Simulation summary

PBEsol on HSE06 geometries predicts that a magnesium substitutional on indium next to a missing indium atom in bixbyite indium oxide (Ia-3) (charge -1, spin 1/2, on the In site with 6 O at a mean 2.18 Å and the In site with 6 O at a mean 2.19 Å, about C1 symmetry, nucleus: In with 6 O at 2.09 to 2.49 Å, 3.33 Å from the atom with the most spin) has an indium-115 quadrupole coupling constant eQV_zz/h of 292 MHz and a site spin magnetisation (Voronoi-cell integration) of 0.000 electrons.
HSE06 gives a nitrogen substitutional on oxygen next to a missing oxygen atom in IGZO (InGaZnO<sub>4</sub>) (P2/m) (Ga and Zn ordered in rows, charge 0, spin 1/2, on the O site with 2 Ga and 2 Zn at a mean 1.99 Å and the O site with 2 Ga and 2 Zn at a mean 2.03 Å, about C1 symmetry, nucleus: In with 6 O at 2.14 to 2.22 Å, 3.6 Å from the atom with the most spin) (remark: this charge is never the stable one; the sign means little, as η is near 1) an indium-115 quadrupole coupling constant eQV_zz/h of 152 MHz and a nuclear quadrupole coupling asymmetry η of 0.93.